Within r2SCAN, NbIr$_3$ (Pm$\bar{3}$m, cubic) is found to have a D(E) averaged from about 0.4 eV below to about 0.4 eV above E$_F$ of 0.387 states/eV per atom.

CoSiGe (P4/nbm, tetragonal) ((2,2) superlattice) was studied in mBEEF, where its D(E) averaged from about 0.4 eV below to about 0.4 eV above E$_F$ equals 0.368 states/eV per atom.

V$_6$MoFe (Pm$\bar{3}$, cubic) was studied in v2-sregTM, where its D(E) averaged from about 0.4 eV below to about 0.4 eV above E$_F$ equals 1.090 states/eV per atom.

Within HSE06+D3(BJ), ZrWSe$_4$ (Cm, monoclinic) is found to have a D(E) averaged from about 0.4 eV below to about 0.4 eV above E$_F$ of 0.324 states/eV per atom.

CaIrPtSi2 (P4/nmm) was studied in r2SCAN, where its D(E) averaged from about 0.4 eV below to about 0.4 eV above E$_F$ equals 0.345 states/eV per atom.

LaVN2 (P4/mmm) was studied in MGGAC, where its D(E) averaged from about 0.4 eV below to about 0.4 eV above E$_F$ equals 0.324 states/eV per atom.

L12 TaCo$_3$ was studied in BLYP, where its D(E) averaged from about 0.4 eV below to about 0.4 eV above E$_F$ equals 1.002 states/eV per atom.

Ti3Sn (Pmmn) was studied in LDA, where its D(E) averaged from about 0.4 eV below to about 0.4 eV above E$_F$ equals 1.165 states/eV per atom.

V$_{10}$PtRh (Pmmm, orthorhombic) ((1,1) superlattice) was studied in v2-sregTM, where its D(E) averaged from about 0.4 eV below to about 0.4 eV above E$_F$ equals 0.857 states/eV per atom.

Ni$_2$AlSiGe$_2$ (P1, triclinic) was studied in r2SCAN, where its D(E) averaged from about 0.4 eV below to about 0.4 eV above E$_F$ equals 0.225 states/eV per atom.

Within LDA, tetragonal NbRu is found to have a D(E) averaged from about 0.4 eV below to about 0.4 eV above E$_F$ of 1.134 states/eV per atom.

BaCuSi$_2$ (Cmcm, orthorhombic) was studied in LDA, where its D(E) averaged from about 0.4 eV below to about 0.4 eV above E$_F$ equals 0.455 states/eV per atom.